We ran DFT-r2SCAN on Mo2NiSi2 [C2/m] (+1% uniaxial strain along [001]) and found that its longest center-to-vertex distance in the Si coordination polyhedron is 2.772 Å and its mean lateral strain ε_lat is -0.322 %.